Computed values

At the DD-r²SCANH level, MgSe (P4$_2$/mnm) (under +1.12% shear between [001] and [110]) shows a calculated band gap of 4.49 eV. Experimentally, unstrained MgSe (zincblende, F-43m) has a band gap of 4.0 eV. At the DSH level, InAl3P4 (Amm2) (at 6 GPa) shows a calculated smallest direct gap of 2.159 eV. At the HISS level, RuRh$_2$In$_3$ (P4/mmm) shows a volume of 16.1 Å³ per atom. According to GGA-PBEsol, Tl$_2$PdHgI$_6$ (C2/m) has a transverse speed of sound in a polycrystal of 0.908 km/s and an elastic Debye temperature of 90.88 K.